## interstitial H atom close to the interface between SiO2 and 4H-SiC(1-100), 0.1 Å into the 4H-SiC from interface 1, bonded to 1 O at charge +1, bonded to 1 O at charge -1
HISS results
remark: one site in one model; shallow levels aren't counted; the H stays a proton, with its electrons on the stack's own atoms; its depth differs with its charge
thermodynamically stable charge state with EF at the 4H-SiC valence band maximum: 1 e
q(EF = EC), 4H-SiC: -1 e